Crystal	Case	Functional	Remark	Result
surface-hydroxylated (0001) α-Al2O3 (areal density of bridging OH = 15.3 nm⁻²)	C atom (in C8H8O2Ru; bonded to 2 H and 2 C; one of 2 alike) of the adsorbed product of the step Ru(chd)(CO)3 → Ru(chd)(CO)2* + CO (chd = 1,3-cyclohexadiene), adsorbed at an areal density of 0.73/nm²	PBEsol ΔSCF on r2SCAN+rVV10 geometries	its lab check passed, but had no case like this; the product may have lower forms	core-level C 1s binding energy (from the vacuum level of the adsorbate-free surface, calibrated to one measured line) 289.28 eV
amorphous SiO2 surface with OH at an areal density of 4.1 nm⁻²	C atom (in C7H18NSi, which has no bond to the surface; bonded to 2 H and 2 C; one of 2 alike) of reacted trimethyl(pyrrolidino)silane (turned into C7H18NSi (with H from the slab, with no bond to the surface)), adsorbed at an areal density of 0.69/nm²	PBEsol ΔSCF on r2SCAN+rVV10 geometries	its lab check passed, but had no case like this; one small patch, and a learned potential made the glass; the surface is metastable, as it has a lower form; other products may be lower	core-level C 1s binding energy (from the vacuum level of the adsorbate-free surface, calibrated to one measured line) 290.58 eV
clean CoSi2(111) surface with Si–Co–Si trilayer termination	C atom (bonded to 3 H and Al; one of 2 alike) of intact adsorbed AlMe2(OiPr), adsorbed at an areal density of 0.91/nm²	RPBE ΔSCF on r2SCAN+rVV10 geometries	its lab check passed, but had no case like this; at best metastable, as a reacted form is lower	core-level C 1s binding energy (from the Fermi level, calibrated to one measured line) 282.77 eV
clean Ta(110)	C atom (in CH3O; bonded to 3 H and O) of reacted MeOH (split into CH3O (on Ta) and H (on Ta)), adsorbed at an areal density of 0.81/nm²	RPBE ΔSCF on r2SCAN+rVV10 geometries	other products may be lower	core-level C 1s binding energy (from the Fermi level, calibrated to one measured line) 286.26 eV
bare Pnma-NiSi(010) (shortest cell edge along b)	C atom (in C2H5; bonded to 2 H and C, and to Si of the surface) of reacted AlEt3 (split into C4H10Al (on Ni) and C2H5 (on Si)), adsorbed at an areal density of 0.89/nm²	RPBE ΔSCF on r2SCAN+rVV10 geometries	its lab check passed, but had no case like this; the thin slab distorts; the surface is metastable, as it has a lower form; other products may be lower	core-level C 1s binding energy (from the Fermi level, calibrated to one measured line) 283.85 eV
amorphous HfO2 surface with OH at an areal density of 6.7 nm⁻²	C atom (bonded to 3 H and N; one of 8 alike) of intact adsorbed Hf(NMe2)4, adsorbed at an areal density of 0.84/nm²	PBEsol ΔSCF on r2SCAN+rVV10 geometries	its lab check passed, but had no case like this; one small patch, and a learned potential made the glass; at best metastable, as a reacted form is lower; a bond of the surface opens	core-level C 1s binding energy (from the vacuum level of the adsorbate-free surface, calibrated to one measured line) 290.25 eV
gaseous bis(ethylcyclopentadienyl)magnesium (Mg(EtCp)2)	C atom (bonded to 3 H and C; one of 2 alike), isolated molecular species	PBEsol ΔSCF on r2SCAN+rVV10 geometries	its lab check passed, but lacked some of these elements	core-level C 1s binding energy (from the vacuum level, calibrated to one measured line) 290.29 eV; core-level C 1s binding-energy shift (relative to C bonded to 4 H in gaseous CH4) -0.55 eV
clean Mo(110)	C atom (in CO; bonded to O, and to 3 Mo of the surface; one of 2 alike) of the adsorbed product of the step W(CO)5* → W(CO)4* + CO* (earlier: W(CO)6 dissociates at its bond to CO), adsorbed at an areal density of 0.89/nm²	r2SCAN ΔSCF on r2SCAN+rVV10 geometries	its lab check passed, but had no case like this; the product may have lower forms	core-level C 1s binding energy (from the Fermi level, calibrated to one measured line) 284.71 eV
dimerized Si(100) (2×1) with a monolayer of Cl, one on each dimer atom	C atom (in C7H6O; bonded to 3 C) of reacted benzaldehyde (inserted into a surface Si-Si bond), adsorbed at an areal density of 0.85/nm²	HSE06 ΔSCF on r2SCAN+rVV10 geometries	its lab check passed, but had no case like this; other products may be lower	core-level C 1s binding energy (from the vacuum level of the adsorbate-free surface, calibrated to one measured line) 289.71 eV
clean Ir(111)	C atom (in C10H8Ru; bonded to 2 C and Ru, and to Ir of the surface; one of 2 alike) of reacted RuCp2 (split into C10H8Ru (on Ir) and 2 × H (on Ir)), adsorbed at an areal density of 0.98/nm²	RPBE ΔSCF on r2SCAN+rVV10 geometries	its lab check passed, but had no case like this; other products may be lower	core-level C 1s binding energy (from the Fermi level, calibrated to one measured line) 284.33 eV
gaseous tris(tert-butyl)gallium (Ga(tBu)3)	C atom (bonded to 3 C and Ga; one of 3 alike), isolated molecular species	PBEsol ΔSCF on r2SCAN+rVV10 geometries	its lab check passed, but lacked some of these elements	core-level C 1s binding energy (from the vacuum level, calibrated to one measured line) 289.70 eV; core-level C 1s binding-energy shift (relative to C bonded to 4 H in gaseous CH4) -1.14 eV
(0001) face of beta-Si3N4 bearing 6.0 NH2 and 6.0 NH species per square nanometre	C atom (bonded to 3 F and C; C-F 1.34 to 1.35 Å, C-C 1.53 Å) of intact adsorbed hexafluoroacetylacetone (enol), adsorbed at an areal density of 0.67/nm²	HSE06 ΔSCF on r2SCAN+rVV10 geometries	its lab check passed, but had no case like this; at best metastable, as a reacted form is lower; less sure, as electrons probably drifted into a level that the hole pulls down	core-level C 1s binding energy (from the vacuum level of the adsorbate-free surface, calibrated to one measured line) 295.84 eV
bare Cu(111)	C atom (bonded to 3 H and Si; one of 3 alike) of intact adsorbed SiHMe3, coverage 1.14 per nm²	r2SCAN ΔSCF on r2SCAN+rVV10 geometries	its lab check passed, but had no case like this; the hole is probably overscreened in this small cell	core-level C 1s binding energy (from the Fermi level, calibrated to one measured line) 284.60 eV
4H-SiC with SiO2 films on its polar faces	mean line of the regular C atoms inside the 4H-SiC in a stack	r2SCAN ΔSCF on HSE06 geometries	one small model of the interface	core-level C 1s binding energy (from the valence band maximum of 4H-SiC, calibrated to one measured line) 281.81 eV
gaseous thiophene	C atom (bonded to H, C and S; one of 2 alike), isolated molecular species	RPBE ΔSCF on r2SCAN+rVV10 geometries	-	core-level C 1s binding energy (from the vacuum level, calibrated to one measured line) 290.63 eV; core-level C 1s binding-energy shift (relative to C bonded to 4 H in gaseous CH4) -0.21 eV
gaseous methoxo(methyl)bis(methylcyclopentadienyl)hafnium (Hf(MeCp)2Me(OMe))	C atom (bonded to 3 C and Hf; one of 2 alike), isolated molecular species	PBEsol ΔSCF on r2SCAN+rVV10 geometries	its lab check passed, but lacked some of these elements	core-level C 1s binding energy (from the vacuum level, calibrated to one measured line) 290.10 eV; core-level C 1s binding-energy shift (relative to C bonded to 4 H in gaseous CH4) -0.74 eV
clean Rh(111)	C atom (in C2H5; bonded to 2 H and C, and to 2 Rh of the surface; one of 2 alike) of reacted GaEt3 (split into C2H5Ga (on Rh) and 2 × C2H5 (on Rh)), adsorbed at an areal density of 1.01/nm²	PBEsol ΔSCF on r2SCAN+rVV10 geometries	its lab check passed, but had no case like this; other products may be lower	core-level C 1s binding energy (from the Fermi level, calibrated to one measured line) 284.01 eV
bare Ru(0001)	C atom (bonded to 2 H and 2 C; one of 2 alike) of intact adsorbed butanal, coverage 0.99 per nm²	PBEsol ΔSCF on r2SCAN+rVV10 geometries	its lab check passed, but had no case like this	core-level C 1s binding energy (from the Fermi level, calibrated to one measured line) 284.68 eV
amorphous InGaZnO4 surface with OH at an areal density of 6.9 nm⁻²	C atom (in C2H6Si; bonded to 3 H and Si; C-Si 1.86 Å) of the adsorbed product of the step O-H* + O-SiMe2(NMe2)* → (O)2SiMe2* + HNMe2 (earlier: SiMe2(NMe2)2 binds at O-H and loses NMe2 as HNMe2), adsorbed at an areal density of 0.86/nm²	PBEsol ΔSCF on r2SCAN+rVV10 geometries	its lab check passed, but had no case like this; one small patch, and a learned potential made the glass; the surface is metastable, as it has a lower form; the product may have lower forms	core-level C 1s binding energy (from the vacuum level of the adsorbate-free surface, calibrated to one measured line) 288.80 eV
clean Co(0001)	C atom (bonded to 3 H and C) of intact adsorbed acetic acid, adsorbed at an areal density of 1.19/nm²	RPBE ΔSCF on r2SCAN+rVV10 geometries	the hole is probably overscreened in this small cell	core-level C 1s binding energy (from the Fermi level, calibrated to one measured line) 286.01 eV
clean (110)-oriented RuAl surface	C atom (bonded to 3 H and B, and to Ru of the surface; one of 2 alike) of intact adsorbed BMe3, adsorbed at an areal density of 1.00/nm²	r2SCAN ΔSCF on r2SCAN+rVV10 geometries	its lab check passed, but had no case like this	core-level C 1s binding energy (from the Fermi level, calibrated to one measured line) 283.64 eV
gaseous bis(tert-butylimido)bis(dimethylamido)tungsten (W(NtBu)2(NMe2)2)	C atom (bonded to 3 H and N; one of 4 alike), isolated molecule	HSE06 ΔSCF on r2SCAN+rVV10 geometries	its lab check passed, but lacked some of these elements	core-level C 1s binding energy (from the vacuum level, calibrated to one measured line) 290.88 eV; core-level C 1s binding-energy shift (relative to C bonded to 4 H in gaseous CH4) 0.04 eV
gaseous bis(diethylamino)silane (SiH2(NEt2)2)	C atom (bonded to 3 H and C; one of 4 alike), isolated molecule	PBEsol ΔSCF on r2SCAN+rVV10 geometries	-	core-level C 1s binding energy (from the vacuum level, calibrated to one measured line) 290.22 eV; core-level C 1s binding-energy shift (relative to C bonded to 4 H in gaseous CH4) -0.62 eV
gaseous 2,2,6,6-tetramethyl-3,5-heptanedione (enol) (Hthd)	C atom (bonded to 3 H and C; C-C 1.54 Å; the lower in binding energy of 2 such; one of 3 alike), isolated molecular species	HSE06 ΔSCF on r2SCAN+rVV10 geometries	-	core-level C 1s binding energy (from the vacuum level, calibrated to one measured line) 290.40 eV; core-level C 1s binding-energy shift (relative to C bonded to 4 H in gaseous CH4) -0.44 eV
gaseous tert-butylamine (tBuNH2)	C atom (bonded to 3 H and C; one of 3 alike), isolated molecular species	PBEsol ΔSCF on r2SCAN+rVV10 geometries	-	core-level C 1s binding energy (from the vacuum level, calibrated to one measured line) 290.37 eV; core-level C 1s binding-energy shift (relative to C bonded to 4 H in gaseous CH4) -0.47 eV
clean (110)-oriented NiAl surface	C atom (bonded to 3 H and Al) of intact adsorbed AlMeCl2, adsorbed at an areal density of 1.08/nm²	RPBE ΔSCF on r2SCAN+rVV10 geometries	its lab check passed, but had no case like this	core-level C 1s binding energy (from the Fermi level, calibrated to one measured line) 283.16 eV
gaseous (cyclopentadienyl)tris(dimethylamido)zirconium (ZrCp(NMe2)3)	C atom (bonded to 3 H and N; one of 6 alike), isolated molecular species	PBEsol ΔSCF on r2SCAN+rVV10 geometries	its lab check passed, but lacked some of these elements	core-level C 1s binding energy (from the vacuum level, calibrated to one measured line) 290.78 eV; core-level C 1s binding-energy shift (relative to C bonded to 4 H in gaseous CH4) -0.06 eV
gaseous dimethylamine (HNMe2)	C atom (bonded to 3 H and N; one of 2 alike), isolated molecule	PBEsol ΔSCF on r2SCAN+rVV10 geometries	-	core-level C 1s binding energy (from the vacuum level, calibrated to one measured line) 291.41 eV; core-level C 1s binding-energy shift (relative to C bonded to 4 H in gaseous CH4) 0.57 eV
gaseous octamethylcyclotetrasiloxane (OMCTS)	C atom (bonded to 3 H and Si; one of 8 alike), isolated molecule	PBEsol ΔSCF on r2SCAN+rVV10 geometries	-	core-level C 1s binding energy (from the vacuum level, calibrated to one measured line) 289.81 eV; core-level C 1s binding-energy shift (relative to C bonded to 4 H in gaseous CH4) -1.03 eV
clean W(110)	C atom (in C8H13Pt; bonded to H, 2 C and Pt) of reacted Pt(MeCp)Me3 (split into C8H13Pt (on W) and CH3 (on W)), adsorbed at an areal density of 0.88/nm²	PBEsol ΔSCF on r2SCAN+rVV10 geometries	its lab check passed, but had no case like this; other products may be lower	core-level C 1s binding energy (from the Fermi level, calibrated to one measured line) 284.47 eV
gaseous ethanethiol (EtSH)	C atom (bonded to 2 H, C and S), isolated molecule	HSE06 ΔSCF on r2SCAN+rVV10 geometries	-	core-level C 1s binding energy (from the vacuum level, calibrated to one measured line) 291.55 eV; core-level C 1s binding-energy shift (relative to C bonded to 4 H in gaseous CH4) 0.71 eV
clean Ge(100)-p(2×2) surface with asymmetric dimers	C atom (bonded to 2 H, C and S) of intact adsorbed EtSH, adsorbed at an areal density of 0.78/nm²	PBEsol ΔSCF on r2SCAN+rVV10 geometries	its lab check passed, but had no case like this; less sure, as electrons probably drifted into a level that the hole pulls down	core-level C 1s binding energy (from the vacuum level of the adsorbate-free surface, calibrated to one measured line) 290.45 eV